- Zn4SeS3 (P-43m), interstitial Ti, an ordered alloy: DD-RSH-CAM (remark: a lower state may be missing; a further charge may be stable; this method missed its lab check) highest stable charge 3 e, lowest stable charge 0.00 e
- 1T-hafnium disulfide (P-3m1, no. 164), Ni_Hf center: DD-RSH-CAM (remark: this method missed its lab check) highest stable charge 0.00 e, lowest stable charge -2 e
- ZrSiO4 (I41/amd), Ru on Si's site: DD-RSH-CAM (remark: a further charge may be stable; the carriers may be the host's own; a charge may not be stable) highest stable charge 3 e, lowest stable charge -4 e
- GaAl3P4 (P-43m), Zr on Ga's site, an ordered alloy: DD-RSH-CAM (remark: a further charge may be stable; this method missed its lab check) highest stable charge 1 e, lowest stable charge 0.00 e
- tellurium-I, K_i center: DD-RSH-CAM (remark: a lower state may be missing; this method missed its lab check) highest stable charge 1 e, lowest stable charge 0.00 e
- ordered In0.75Al0.25As (P-43m, no. 215), K_i center, chemically ordered alloy: r²SCAN+rVV10 with HSE06 band edges (remark: a lower state may be missing) highest stable charge 1 e, lowest stable charge 0.00 e
- bromellite (beryllium oxide), K_Be center: HSE (remark: a further charge may be stable; not checked against measurements) highest stable charge 1 e, lowest stable charge -1 e
- magnesium aluminate spinel, Sr_Mg center: DD-RSH-CAM highest stable charge 2 e, lowest stable charge 0.00 e
- stibnite antimony trisulfide, Al_Sb center, at the 4c position, 5 × S at ⟨d⟩ = 2.70 Å: DD-RSH-CAM (remark: a further charge may be stable; a charge may not be stable; a lower state may be missing) highest stable charge 0.00 e, lowest stable charge -2 e
- MgZnO2 (Pmc21), N on O's site, an ordered alloy, on the 2a site with 2 Mg + 2 Zn neighbours at a mean 1.98 Å: r²SCAN with HSE06 band edges (remark: this method missed its lab check) highest stable charge 3 e, lowest stable charge -1 e
- orthorhombic strontium bismuth tantalate (Cmc2_1, no. 36), La_Bi center: HSE (remark: the carriers may be the host's own; a charge may not be stable; a further charge may be stable) highest stable charge 4 e
- ordered Ga0.875Al0.125As (F-43m, no. 216), Na_Al center, chemically ordered alloy: HSE (remark: a further charge may be stable) highest stable charge 0.00 e, lowest stable charge -2 e
- As2Se3 (C2/m), interstitial Pd: HSE (remark: a lower state may be missing; a further charge may be stable; a charge may not be stable; this method missed its lab check) highest stable charge 2 e, lowest stable charge 0.00 e
- ordered In0.5Al0.5P (P-4m2, no. 115), Ta_i center: r²SCAN with HSE06 band edges (remark: a lower state may be missing; a further charge may be stable) highest stable charge 4 e
- α-arsenic telluride (C2/m, no. 12), Pt_i center: HSE (remark: a lower state may be missing; a further charge may be stable; a charge may not be stable; this method missed its lab check) highest stable charge 3 e, lowest stable charge 0.00 e
- luzonite Ga0.75Al0.25As, Mg_i center, chemically ordered alloy: r²SCAN with HSE06 band edges (remark: a further charge may be stable; a lower state may be missing) highest stable charge 2 e
- gallium antimonide-I, Pt_Ga center: HSE (remark: a further charge may be stable) highest stable charge 0.00 e
- ordered Ga0.5Al0.5Sb (P-4m2, no. 115), Ba_Al center, chemically ordered alloy: r²SCAN+rVV10 with HSE06 band edges (remark: a further charge may be stable; this method missed its lab check) highest stable charge 0.00 e, lowest stable charge -1 e
- ordered Hf0.5Zr0.5O2 (P-1, no. 2), Ba_Zr center, chemically ordered alloy: r²SCAN with HSE06 band edges highest stable charge 4 e, lowest stable charge -2 e
- 2H-MoSe2 (P63/mmc), interstitial Ag: r²SCAN+rVV10 with HSE06 band edges (remark: a lower state may be missing) highest stable charge 1 e, lowest stable charge 0.00 e
- rocksalt lead selenide (Fm-3m, no. 225), C_Se center: HSE (remark: a further charge may be stable; this method missed its lab check) highest stable charge 0.00 e, lowest stable charge -2 e
- ordered AlSb0.5As0.5 (P-4m2, no. 115), Cr_Al center, chemically ordered alloy: r²SCAN+rVV10 with HSE06 band edges (remark: this method missed its lab check) highest stable charge 1 e, lowest stable charge -1 e
- alpha-quartz germanium dioxide (P3_121, no. 152), As_O center: DD-RSH-CAM (remark: the carriers may be the host's own; a charge may not be stable; this method missed its lab check) highest stable charge 7 e
- ordered Ga0.125Al0.875N (Cm, no. 8), C_N center, chemically ordered alloy, host site 2a with 3 Al/1 Ga coordination, d_avg = 1.91 Å: DD-RSH-CAM (remark: a further charge may be stable; this method missed its lab check) highest stable charge 5 e, lowest stable charge -1 e
- zincblende aluminum antimonide, Rh_Al center: r²SCAN+rVV10 with HSE06 band edges (remark: a charge may not be stable) highest stable charge 2 e
- cubic SrTiO3 (Pm-3m), Ca on Sr's site: DD-RSH-CAM (remark: the carriers may be the host's own; a charge may not be stable) highest stable charge 2 e
- ordered GeSe0.75S0.25 (P-1, no. 2), Ru_Ge center, ordered alloy, Wyckoff 2i, site coordination 1 S + 2 Se, d_avg = 2.53 Å: HSE highest stable charge 0.00 e
- ordered Mg0.25Zn0.75Se (P-43m, no. 215), Au_i center, chemically ordered alloy: DD-RSH-CAM (remark: a lower state may be missing; this method missed its lab check) highest stable charge 1 e, lowest stable charge -1 e
- Ga3AlP4 (P-43m), Bi on Al's site, an ordered alloy: DD-RSH-CAM highest stable charge 2 e, lowest stable charge 0.00 e
- zinc-blende AlP (F-43m), I on P's site: DD-RSH-CAM (remark: a further charge may be stable) highest stable charge 2 e, lowest stable charge 0.00 e
- ordered Mg0.125Zn0.875Se (F-43m, no. 216), Si_Mg center, chemically ordered alloy: DD-RSH-CAM (remark: a further charge may be stable) highest stable charge 2 e, lowest stable charge 0.00 e
- wurtzite CdSe (P63mc), Pd on Cd's site: HSE highest stable charge 1 e, lowest stable charge -1 e